First-principles data

* TaMnZn (space group Ama2): r²SCAN density of states within about 0.4 eV of the Fermi level 0.795 states/eV per atom
* SrLa2Co2O7 (space group Cm, no. 8): PBE+U largest spin moment on one atom 2.920 μB
* ZnCl2, two-dimensional crystal, ε_biax = -1% in plane: PBE electron affinity 3.3 eV
* Mg2Cd4Se3Te3 (space group P3m1, no. 156): PBE formation energy -0.7 eV/atom
* ordered EuS0.5Te0.5 (space group P4/mmm, no. 123): PBE lattice constant a 4.397 Å, lattice constant c 6.232 Å, density 6.389 g/cm³, mean distance to the nearest neighbour 3.109 Å
* Mn5Sb3O14 (space group P31m, no. 157): r²SCAN magnetic moment 0.7 μB/atom
* Zn5S3SeTe (space group R3m): PBE formation energy -0.7 eV/atom
* H2MnFeO4 (space group Pmc21, no. 26), uniaxially strained by -0.5% along [010]: r²SCAN lattice constant a 3.053 Å, lattice constant b 4.514 Å, lattice constant c 9.764 Å, density 4.364 g/cm³, mean distance to the nearest neighbour 1.394 Å, shortest distance from H to its first shell of neighbours 0.991 Å
* HfTe2 (space group P-3m1): PBEsol density of states within about 0.2 eV of the Fermi level 0.305 states/eV per atom, mean Fermi velocity 5.240 10⁵ m/s
* Ge2MnTe4, two-dimensional crystal: PBEsol density of states within about 0.2 eV of the Fermi level 0.387 states/eV per atom, spin polarisation near the Fermi level 27.02 %, largest spin moment on one atom 3.627 μB
* Ta2NbGe6 (space group C222, no. 21), +1% equibiaxial strain in (010): PBEsol lattice constant a 4.986 Å, lattice constant b 8.510 Å, lattice constant c 6.820 Å, density 10.22 g/cm³, mean distance to the nearest neighbour 2.679 Å, shortest distance from Ta to its first shell of neighbours 2.690 Å
* ordered Mg0.5Cd0.5SnO3 (space group R3, no. 146), +2% equibiaxial strain in (0001): MACE-MPA-0 (machine-learned potential) energy relative to the unstrained cell 9.618 meV/atom, mean in-plane stress, positive in tension 6.056 GPa